Calculated properties

formula, symmetry, system, theory, remark, result
VTi2Zr2C5, R-3m, "B-on-C substitution (next to 3 Ti and 3 Zr), substituted fraction x = 1/20", DFT-HSE06, -, density of states within about 0.4 eV of the Fermi energy 0.189 states/eV per atom
AlIr5Mg2B2, P4/mbm, "neutral Mg antisite on the Al site, 40-atom host supercell", DFT-HSE06, -, density of states within about 0.4 eV of the Fermi energy 0.216 states/eV per atom
Ti2TaRu4Al, R3m, "neutral Ta vacancy, 32-atom cell", LAK, -, density of states within about 0.4 eV of the Fermi energy 0.461 states/eV per atom
MnSrP, P4/nmm, "Fe-on-Mn substitution, substituted fraction x = 1/8", DFT-HSE06, -, density of states within about 0.4 eV of the Fermi energy 0.275 states/eV per atom; near-EF spin polarization -51.74 %; highest spin moment of any atom 4.287 μB
InAg2Y5, I4/mcm, "neutral In monovacancy, 32-atom host supercell", DFT-r2SCAN, -, density of states within about 0.4 eV of the Fermi energy 1.080 states/eV per atom
Zn3Ag9La, P-1, "Pb-on-Ag substitution (10-fold site), substituted fraction x = 1/18", r²SCAN+SOC, -, density of states within about 0.4 eV of the Fermi energy 0.366 states/eV per atom
TaNbW4, P-3m1, "Zr substituting for Ta, 1 in 6", DFT-HSE06, -, density of states within about 0.4 eV of the Fermi energy 0.453 states/eV per atom
AlB2NSb2, Cm, -, DFT-r2SCAN, "doubtful: the average over energy may be far from the value at the Fermi level itself, and can even change the other way", density of states within about 0.4 eV of the Fermi energy 0.065 states/eV per atom
CuY2Mg2, C2/c, -, HISS, -, density of states within about 0.4 eV of the Fermi energy 0.613 states/eV per atom
SnCuAg, F-43m, "Pb-on-Ag substitution, substituted fraction x = 1/8", DFT-PBEsol, -, density of states within about 0.4 eV of the Fermi energy 0.356 states/eV per atom
Zn2LaBaSi2, P-3m1, "Rb-on-Ba substitution, 25% Rb-doped", DFT-HSE06, -, density of states within about 0.4 eV of the Fermi energy 0.358 states/eV per atom
Sn4Ir4Ca3, I-42m, -, DFT-PBEsol, -, density of states within about 0.4 eV of the Fermi energy 0.466 states/eV per atom
Zn3Ir3Mg2, Amm2, -, DFT-HSE06, -, density of states within about 0.4 eV of the Fermi energy 0.329 states/eV per atom
Mo2Ru3Si3Ge2, P2/m, "neutral Ru vacancy (next to 2 Ge, 2 Mo, 4 Ru and 6 Si), 30-atom cell", vdW-DF3-opt2, -, density of states within about 0.4 eV of the Fermi energy 0.586 states/eV per atom
W3TaS6Se2, Pmm2, -, OFR2, -, density of states within about 0.4 eV of the Fermi energy 0.224 states/eV per atom
anti-ReO3-type Na3N, -, "neutral N monovacancy, 32-atom host supercell", MS0, -, density of states within about 0.4 eV of the Fermi energy 0.217 states/eV per atom
Ga2Y2Se, C2/m, -, BEEF-vdW, -, density of states within about 0.4 eV of the Fermi energy 0.244 states/eV per atom
NiMoTi6, I4/mmm, -, BEEF-vdW, -, density of states within about 0.4 eV of the Fermi energy 1.425 states/eV per atom
Al8Rh3Ni, Pm-3m, -, DFT-r2SCAN, -, density of states within about 0.4 eV of the Fermi energy 0.432 states/eV per atom; formation energy referenced to the Fm-3m phases of RhAl2 and NiAl2 6.713 meV/atom
PtNiAl2, I-4m2, "neutral Al-on-Pt antisite, 36-atom cell", DFT-HSE06, -, density of states within about 0.4 eV of the Fermi energy 0.169 states/eV per atom
ScZr4Se8, R-3m, "neutral Sc interstitial, 26-atom cell", DFT (LDA), -, density of states within about 0.4 eV of the Fermi energy 0.489 states/eV per atom
V5Cr, Cmmm, "Mn substituting for V (site 2 of 3), 20% Mn", DFT-PBEsol, -, density of states within about 0.4 eV of the Fermi energy 0.966 states/eV per atom
AlCo2Si2, P-3m1, "Mo-on-Al substitution, substituted fraction x = 1/6", DFT-HSE06, -, density of states within about 0.4 eV of the Fermi energy 0.174 states/eV per atom
Au2CoSc3, P4/mmm, "Zn-on-Au substitution, 12.5% Zn-doped", DFT-r2SCAN, -, density of states within about 0.4 eV of the Fermi energy 0.594 states/eV per atom; near-EF spin polarization 8.15 %; highest spin moment of any atom 1.434 μB